Crystal, Symmetry, Functional, Effective valence band density of states (300 K) [cm^-3], Energy offset ΔE to the next same-spin valence band [eV], Splitting between the highest spin-up and highest spin-down valence states [eV]
TiV₁₅O₂₄, P1, r²SCAN+U, 1.8e+20, 0.42, 0.55